Simulation summary

crystal & space group & theory & remark & transverse speed of sound in a polycrystal [km/s] & elastic Debye temperature [K] \\
\hline
orthorhombic ordered MgZn$_{0.5}$Cd$_{1.5}$Hf & Fmmm, No. 69 & PET-OMat-S (machine-learned potential) & - & 1.959 & 238.7 \\
triclinic ordered BeGeP$_{0.5}$SbAs$_{0.5}$ & P1, No. 1 & MACE-MPA-0+D3(BJ) (machine-learned potential) & - & 2.579 & 309.6 \\
orthorhombic BiFe$_2$SbO$_8$ & Immm, No. 71 & PBEsol & not the ground state; doubtful & 3.166 & 470.8 \\
FeRuPd6Ni4 & C2/m & SevenNet-l3i5 (machine-learned potential) & - & 2.423 & 338.3 \\
tetragonal AuAg$_3$Pt$_4$W$_4$ & I4mm, No. 107 & EAM (force field) & - & 1.344 & 178.4 \\
orthorhombic ordered Hf$_4$AuSi$_{0.5}$Ge$_{0.5}$C$_2$ & Imm2, No. 44 & PET-OMat-S (machine-learned potential) & - & 2.468 & 324.0 \\
monoclinic LiCsTeBr$_4$Cl$_2$ & C2, No. 5 & SevenNet-l3i5+D3(BJ) (machine-learned potential) & - & 1.080 & 110.3 \\
orthorhombic Hg$_2$ZnTe$_3$ & Cmc2$_1$, No. 36 & MACE-MPA-0+D3(BJ) (machine-learned potential) & - & 1.408 & 147.3 \\
monoclinic ZnBeTeS & Cm, No. 8 & PBEsol & - & 2.743 & 331.8 \\
monoclinic PdTi$_4$Hf$_2$Sb & Pm, No. 6 & PET-OMat-S (machine-learned potential) & - & 2.356 & 297.8 \\
monoclinic Cu$_5$NiCo & C2/c, No. 15 & EAM (force field) & - & 2.585 & 379.8 \\
orthorhombic Al$_6$P$_2$As$_3$Sb & Pmm2, No. 25 & PET-OMAD-S (machine-learned potential) & - & 3.226 & 376.6 \\
monoclinic In$_4$As$_3$PS$_8$Se$_8$ & C2, No. 5 & PET-OMat-S+D3(BJ) (machine-learned potential) & - & 1.551 & 173.5 \\
Hf5ZrAlAs2 & Amm2 & r2SCAN & - & 2.580 & 316.9 \\
CsKScInO4 & P-1 & SevenNet-l3i5 (machine-learned potential) & - & 2.866 & 378.1 \\
tetragonal Co$_2$Fe$_6$N & I4/mmm, No. 139 & PBEsol & - & 3.354 & 510.2 \\